First-principles data

At the DD-PBE0 on HSE06 geometries level, Hg on C's site in C (Fd-3m) (charge -1, spin 1/2, about C3v symmetry, nucleus: C with 4 C at 1.52 to 1.54 Å, 3.67 Å from the atom with the most spin, mean of 3 alike) shows an isotropic ¹³C hyperfine coupling constant of 6.38 MHz, a ¹³C anisotropic hyperfine parameter b (A∥ = a + 2b) of 1.18 MHz and an atomic spin population (Voronoi partitioning) of 0.007 electrons.
According to r2SCAN on HSE06 geometries, Al on Si's site next to Mg on Si's site in 4H-SiC (P63mc) (4H polytype, charge -1, spin 1, on the hexagonal site of Si and the quasi-cubic site of Si, about Cs symmetry, nucleus: C with 3 Si at 1.86 to 1.87 Å and 1 Mg at 2.15 Å, 3.55 Å from the atom with the most spin) (remark: in a test radical the isotropic part was over 25% off the all-electron value) has an isotropic ¹³C hyperfine coupling constant of 36.6 MHz and a ¹³C anisotropic hyperfine parameter b (A∥ = a + 2b) of 23.1 MHz.